## amorphous Si3N4 with surface densities of 4.3 NH2 and 4.3 NH per nm², reaction Mo(cht)(CO)3 → Mo(cht)(CO)2* + CO (Mo(cht)(CO)3 = tricarbonyl(cycloheptatriene)molybdenum) at a full inhibitor layer of acetic acid (bound by AcOH + NH2* → C2H3O2* + NH3; 4.3 per nm²), less one molecule per cell,, 1.16 nm² slab cell, gas phase at 10 Pa
transition-state theory on rev-vdW-DF2//r2SCAN+rVV10 results
remark: not checked against measurements; its edge-sharing tetrahedra may be unusually reactive; one patch of a glass that a learned potential made; the slab has a lower form; with estimated vibrations
log10 of the net rate per site in s⁻¹, ignoring competing reactions (150 °C): -15.1
log10 of the net rate per site in s⁻¹, ignoring competing reactions (250 °C): -12.5
log10 of the net rate per site in s⁻¹, ignoring competing reactions (350 °C): -10.7

## amorphous Al2O3 with 7.2 OH per nm², reaction Mo(CO)6 → Mo(CO)5* + CO at a full inhibitor layer of ethanethiol (bound by EtSH + OH* → C2H5S* + H2O; 4.5 per nm²), 1.11 nm² cell, gas at 10 Pa
transition-state theory on optB88-vdW//r2SCAN+rVV10 results
remark: not checked against measurements; from a constrained structure, not a true saddle; one patch of a glass that a learned potential made; the slab has a lower form; with estimated vibrations
log10 of the net rate per site in s⁻¹, ignoring competing reactions (150 °C): -26.2
log10 of the net rate per site in s⁻¹, ignoring competing reactions (250 °C): -21.1
log10 of the net rate per site in s⁻¹, ignoring competing reactions (350 °C): -17.7

## amorphous SiO2 with 4.1 OH per nm², reaction MoOF4 → MoOF3* + F* at a full inhibitor layer of bis(dimethylamino)dimethylsilane (bound by SiMe2(NMe2)2 + H* → SiC4H12N* + C2H7N; 2.1 per nm²), 1.45 nm² cell, gas at 10 Pa
transition-state theory on HSE06-D3(BJ)//r2SCAN+rVV10 results
remark: not checked against measurements; a product has no bond to the surface, and might desorb; from a constrained structure, not a true saddle; one patch of a glass that a learned potential made; the product can fall back, so it assumes a further step that takes 1 s; the slab has a lower form; with estimated vibrations
log10 of the net rate per site in s⁻¹, ignoring competing reactions (250 °C): -8.6
log10 of the net rate per site in s⁻¹, ignoring competing reactions (400 °C): -8.1
log10 of the net rate per site in s⁻¹, ignoring competing reactions (550 °C): -9.2

## a-TiO2 with an OH site density of 4.1 sites/nm², reaction Ru(tmm)(CO)3 → Ru(tmm)(CO)2* + CO (Ru(tmm)(CO)3 = tricarbonyl(trimethylenemethane)ruthenium) at a full inhibitor layer of bis(dimethylamino)dimethylsilane (bound by SiMe2(NMe2)2 + H* → SiC4H12N* + C2H7N; 2.0 per nm²), 1.46 nm² slab cell, gas phase at 10 Pa
transition-state theory on r2SCAN+rVV10 results
remark: not checked against measurements; one patch of a glass that a learned potential made; with estimated vibrations
log10 of the net rate per site in s⁻¹, ignoring competing reactions (150 °C): -16.7
log10 of the net rate per site in s⁻¹, ignoring competing reactions (250 °C): -13.7
log10 of the net rate per site in s⁻¹, ignoring competing reactions (350 °C): -11.6

## bare W(110), reaction AlCl3 → AlCl2* + Cl* at a full inhibitor layer of (dimethylamino)trimethylsilane (bound by SiMe3(NMe2) → SiC5H14N* + ½ H2; 2.0 per nm²), 1.48 nm² cell, gas at 10 Pa
transition-state theory on r2SCAN+rVV10 results
remark: not checked against measurements; from a constrained structure, not a true saddle; other bonds change too; the inhibitors move aside, over an unknown barrier; the top may be a constrained point on the way into the layer; with estimated vibrations
log10 of the net rate per site in s⁻¹, ignoring competing reactions (150 °C): 3.4
log10 of the net rate per site in s⁻¹, ignoring competing reactions (250 °C): 4.2
log10 of the net rate per site in s⁻¹, ignoring competing reactions (350 °C): 4.1

## clean (0001) surface of ruthenium, reaction Ru(EtCp)2 → C14H17Ru* + H* (by C-H scission; Ru(EtCp)2 = bis(ethylcyclopentadienyl)ruthenium) at a full inhibitor layer of methanesulfonic acid (bound by MeSO3H → CH3SO3* + ½ H2; 5.7 per nm²), 1.57 nm² slab cell, gas phase at 10 Pa
transition-state theory on r2SCAN+rVV10 results
remark: not checked against measurements; an inhibitor lifts off the surface, over an unknown barrier; assumes that the H is carried off; includes a rearrangement of the surface; the inhibitors move aside, over an unknown barrier; with estimated vibrations
log10 of the net rate per site in s⁻¹, ignoring competing reactions (150 °C): -17.4
log10 of the net rate per site in s⁻¹, ignoring competing reactions (250 °C): -14.4
log10 of the net rate per site in s⁻¹, ignoring competing reactions (350 °C): -12.3

## Si(100)-(2×1), with one H on each dimer atom, reaction GeCl4 → GeCl3* + Cl*, 1.18 nm² cell, gas at 10 Pa
transition-state theory on r2SCAN+rVV10 results
remark: this method missed its lab check on sticking probabilities; with estimated vibrations
log10 of the net rate per site in s⁻¹, ignoring competing reactions (150 °C): -24.4
log10 of the net rate per site in s⁻¹, ignoring competing reactions (250 °C): -19.6
log10 of the net rate per site in s⁻¹, ignoring competing reactions (350 °C): -16.4
log10 of the net rate per site in s⁻¹, ignoring competing reactions (450 °C): -14.0

## clean (111) surface of copper, reaction C6H13S* + H2O → HexSH + OH* at a full inhibitor layer of hexanethiol (bound by HexSH → C6H13S* + ½ H2; 6.1 per nm²), 1.48 nm² slab cell, gas phase at 10 Pa
transition-state theory on rev-vdW-DF2//r2SCAN+rVV10 results
remark: r2SCAN+rVV10 missed its lab check on layers' densities and losses; a higher saddle may lie on the way
log10 of the net rate per site in s⁻¹, ignoring competing reactions (150 °C): -13.7
log10 of the net rate per site in s⁻¹, ignoring competing reactions (250 °C): -11.0
log10 of the net rate per site in s⁻¹, ignoring competing reactions (350 °C): -9.1
log10 of the net rate per site in s⁻¹, ignoring competing reactions (450 °C): -7.7

## bare Mo(110), reaction Mo(CO)6 → Mo(CO)6* (between the inhibitors) at a full inhibitor layer of butylamine (bound by BuNH2 → C4H10N* + ½ H2; 5.9 per nm²), less one molecule per cell,, 1.54 nm² cell, gas at 10 Pa
transition-state theory on optB88-vdW//r2SCAN+rVV10 results
remark: not checked against measurements; from a constrained structure, not a true saddle; its electronic state is in doubt; the top may be a constrained point on the way into the layer; with estimated vibrations
log10 of the net rate per site in s⁻¹, ignoring competing reactions (150 °C): -15.7
log10 of the net rate per site in s⁻¹, ignoring competing reactions (250 °C): -13.3
log10 of the net rate per site in s⁻¹, ignoring competing reactions (350 °C): -11.6

## hydroxylated monoclinic ZrO2 (-111) surface with a bridging OH density of 4.5 nm⁻², reaction C6H11O* + H2 → C6H12O + H* at a full inhibitor layer of 3-hexyne (bound by hexyne + H* → C6H11*; 3.0 per nm²), 1.33 nm² slab cell, gas phase at 10 Pa
transition-state theory on r2SCAN+rVV10 results
remark: this method missed its lab check on layers' densities and losses; a higher saddle may lie on the way
log10 of the net rate per site in s⁻¹, ignoring competing reactions (150 °C): -17.5
log10 of the net rate per site in s⁻¹, ignoring competing reactions (250 °C): -12.5
log10 of the net rate per site in s⁻¹, ignoring competing reactions (350 °C): -9.2
log10 of the net rate per site in s⁻¹, ignoring competing reactions (450 °C): -7.3

## a-HfO2 with an OH site density of 6.7 sites/nm², reaction [C4H9S]* + Hf(NEtMe)4 → NEtMe* + [C4H9S]Hf(NEtMe)3 (Hf(NEtMe)4 = tetrakis(ethylmethylamido)hafnium) at a full inhibitor layer of butanethiol (bound by BuSH + OH* → C4H9S* + H2O; 3.3 per nm²), less one molecule per cell,, 1.19 nm² slab cell, gas phase at 10 Pa
transition-state theory on ωB97M-V//r2SCAN+rVV10 results
remark: not checked against measurements; an unconfirmed saddle; one patch of a glass that a learned potential made; the separated products may be too high; with estimated vibrations
log10 of the net rate per site in s⁻¹, ignoring competing reactions (150 °C): -15.3
log10 of the net rate per site in s⁻¹, ignoring competing reactions (250 °C): -12.0
log10 of the net rate per site in s⁻¹, ignoring competing reactions (350 °C): -9.8

## a-Ta2O5 with an OH site density of 4.7 sites/nm², reaction O-H* + MoO2Cl2 → O-MoOCl2(OH)* at a full inhibitor layer of acetic acid (bound by AcOH + OH* → C2H3O2* + H2O; 3.9 per nm²), less one molecule per cell,, 1.27 nm² slab cell, gas phase at 10 Pa
transition-state theory on ωB97M-V//r2SCAN+rVV10 results
remark: not checked against measurements; from a constrained structure, not a true saddle; one patch of a glass that a learned potential made; other bonds change too; the product can fall back, so it assumes a further step that takes 1 s; the slab has a lower form; with estimated vibrations
log10 of the net rate per site in s⁻¹, ignoring competing reactions (250 °C): -6.7
log10 of the net rate per site in s⁻¹, ignoring competing reactions (400 °C): -6.3
log10 of the net rate per site in s⁻¹, ignoring competing reactions (550 °C): -7.6

## clean TiN(100) surface, reaction [C4H9O3P]H* + Hf(NMe2)4 → [C4H9O3P]Hf(NMe2)3* + HNMe2 (Hf(NMe2)4 = tetrakis(dimethylamido)hafnium) at a full inhibitor layer of butylphosphonic acid (bound by BuPO3H2 → PC4H10O3* + ½ H2; 5.6 per nm²), 1.78 nm² slab cell, gas phase at 10 Pa
transition-state theory on rev-vdW-DF2//r2SCAN+rVV10 results
remark: not checked against measurements; from a constrained structure, not a true saddle; its electronic state is in doubt; the final products' energy is unknown; with estimated vibrations
log10 of the net rate per site in s⁻¹, ignoring competing reactions (150 °C): -84.8
log10 of the net rate per site in s⁻¹, ignoring competing reactions (250 °C): -70.0
log10 of the net rate per site in s⁻¹, ignoring competing reactions (350 °C): -60.0